Calculated properties

CuSb2GaTe5 in P3m1, +3.6% biaxial strain in the (0001) plane by optB88-vdW -> density of states within about 0.2 eV of the Fermi level 0.343 states/eV per atom
Al2NiAg in P-6m2 by PBE (remark: doubtful) -> density of states within about 0.2 eV of the Fermi level 0.354 states/eV per atom
aluminum monoselenide in I4/mcm by r²SCAN -> density of states within about 0.2 eV of the Fermi level 0.063 states/eV per atom
VWO4 in Cmmm, +1% biaxial strain in the (001) plane by r²SCAN+rVV10 -> density of states within about 0.2 eV of the Fermi level 0.530 states/eV per atom